At the hybrid DFT (HSE06) level, Fe on Ga's site next to O on N's site in wurtzite GaN (P63mc) (charge +1, spin 5/2, about Cs symmetry, nucleus: Ga with 4 N at 1.94 to 1.95 Å, 3.2 Å from the atom with the most spin, mean of 2 alike) (remark: the isotropic part lacks core polarization) shows a Fermi contact term for ⁶⁹Ga of 6.55 MHz and an axial hyperfine coupling constant b of ⁶⁹Ga (with A∥ = a + 2b) of 1.16 MHz. According to DD-PBE0 on HSE06 geometries, Ga on As's site next to Si on As's site in zinc-blende GaAs (F-43m) (charge 0, spin 1/2, about C1 symmetry, nucleus: Ga with 3 As at 2.43 to 2.47 Å and 1 Ga at 2.52 Å, 2.52 Å from the atom with the most spin) (remark: sensitive to the k-mesh; the isotropic part lacks core polarization) has a Fermi contact term for ⁶⁹Ga of 169 MHz and an axial hyperfine coupling constant b of ⁶⁹Ga (with A∥ = a + 2b) of 42.8 MHz. According to DD-PBE0 on HSE06 geometries, Fe on the Ga site complexed with N on the O site in monoclinic gallium sesquioxide (charge +1, spin 5/2, on the Ga site with 6 O at a mean 2.00 Å and the O site with 3 Ga at a mean 1.87 Å, about Cs symmetry, nucleus: Ga with 6 O at 1.93 to 2.07 Å, 3.07 Å from the atom with the most spin, mean of 2 alike) (remark: the isotropic part lacks core polarization) has a Fermi contact term for ⁶⁹Ga of 3.50 MHz and an axial hyperfine coupling constant b of ⁶⁹Ga (with A∥ = a + 2b) of 0.71 MHz.